DFT results

According to rev-vdW-DF2, the reaction Hf(N(CH3)2)4* + H* → Hf(N(CH3)2)3* + HN(CH3)2* on Si-terminated HfSi(210) (axes b < c < a) (remark: the saddle is only one stage's, and another may be higher; DFT didn't follow the whole path) has a d_TS(Hf-N), breaking bond of 2.37 angstrom, a N-H separation at the saddle point for the nascent bond of 1.42 angstrom, a ν_imag of the transition state (magnitude, slab frozen) of 1238 cm^-1, a transition-state net Bader charge of the adsorbate of -0.29 e and a ZPE(TS) − ZPE(reactant state) of -0.01 eV.